{"compound": "reactant complex of the gas-phase protolysis Ir(acac)(CO)2 + HCOOH → Ir(HCOO)(CO)2 + Hacac", "system": "singlet; Hacac: acetylacetone (enol), acac: acetylacetonate", "method": "PW6B95-D3(BJ)//ωB97X-D3(BJ)", "remark": "not checked against measurements", "enthalpy at 298 K relative to the separated reactants [kJ/mol]": -25.8}
{"compound": "the product complex of the gas-phase ligand exchange Al(CH3)2Cl + AlI3 → Al(CH3)ClI + Al(CH3)I2", "system": "singlet", "method": "PW6B95-D3(BJ)//ωB97X-D3(BJ)", "remark": "not checked against measurements", "enthalpy at 298 K relative to the separated reactants [kJ/mol]": -129.8}
{"compound": "the product complex of the gas-phase ligand exchange Ru(C2H5)Cp(CO)2 + AlH3 → RuHCp(CO)2 + AlH2(C2H5)", "system": "singlet", "method": "PBE0-D3(BJ)//ωB97X-D3(BJ)", "remark": "not checked against measurements", "enthalpy at 298 K relative to the separated reactants [kJ/mol]": -122.8}
{"compound": "product complex of the gas-phase oxygen transfer CrO2Cl2 + CO → CrOCl2 + CO2", "system": "S = 0", "method": "ωB97M-V//ωB97X-D3(BJ)", "remark": "not checked against measurements; spin-contaminated", "enthalpy at 298 K relative to the separated reactants [kJ/mol]": -200.4}
{"compound": "prereaction complex for the ligand exchange WF₆(g) + SiH₃N(CH₃)₂(g) → W(N(CH₃)₂)F₅(g) + SiH₃F(g)", "system": "S = 0", "method": "PW6B95-D3(BJ)//ωB97X-D3(BJ)", "remark": "not checked against measurements", "enthalpy at 298 K relative to the separated reactants [kJ/mol]": -27.1}
{"compound": "intermediate complex on the reactant side of the transition state for the gas-phase insertion HfI₄ + SiCl₂ → Hf(SiCl₂I)I₃", "system": "S = 0", "method": "PW6B95-D3(BJ)//ωB97X-D3(BJ)", "remark": "not checked against measurements", "enthalpy at 298 K relative to the separated reactants [kJ/mol]": -48.9}
{"compound": "complex formed between MoO₂Br₂ and Si(OCH₃)(OSiH₃)₃ in the gas phase before they react to yield MoO₂(CH₃O)Br and SiBr(OSiH₃)₃", "system": "singlet; second reactant: a molecular model of a methoxy group; surface modeled: silica", "method": "PBE0-D3(BJ)//ωB97X-D3(BJ)", "remark": "not checked against measurements", "enthalpy at 298 K relative to the separated reactants [kJ/mol]": -44.3}
{"compound": "entrance-channel complex of the gas-phase CH₃CH₂OH + c-(OSiH₂OSiH₂) → CH₃CH₂OSiH₂OSiH₂OH reaction", "system": "singlet; second reactant: a molecular model of a siloxane ring of two Si; surface modeled: silica", "method": "ωB97M-V//ωB97X-D3(BJ)", "remark": "not checked against measurements", "enthalpy at 298 K relative to the separated reactants [kJ/mol]": -32.9}
{"compound": "post-reactive complex in the gas-phase reaction of CuCl with HI to give CuI and HCl", "system": "S = 0", "method": "r²SCAN-D4//ωB97X-D3(BJ)", "remark": "not checked against measurements", "enthalpy at 298 K relative to the separated reactants [kJ/mol]": -128.2}
{"compound": "pre-reaction complex of the gas-phase ligand exchange RuCl₂(CO)₃ + Si₂H₆ → RuHCl(CO)₃ + SiH₃SiH₂Cl", "system": "S = 0", "method": "PW6B95-D3(BJ)//ωB97X-D3(BJ)", "remark": "not checked against measurements", "enthalpy at 298 K relative to the separated reactants [kJ/mol]": -74.6}
{"compound": "pre-reaction complex of the gas-phase oxidative addition Ru(C₆H₆) + HCl → RuH(C₆H₆)Cl", "system": "spin multiplicity 3", "method": "PW6B95-D3(BJ)//ωB97X-D3(BJ) (ωB97X-V for some structures)", "remark": "not checked against measurements", "enthalpy at 298 K relative to the separated reactants [kJ/mol]": -41.7}
{"compound": "complex formed between HCl and SiH(NH₂)₃ in the gas phase before they react to yield H₂ and SiCl(NH₂)₃", "system": "singlet; second reactant: a molecular model of a hydride on nitride; surface modeled: silicon nitride", "method": "PW6B95-D3(BJ)//ωB97X-D3(BJ)", "remark": "not checked against measurements", "enthalpy at 298 K relative to the separated reactants [kJ/mol]": -30.2}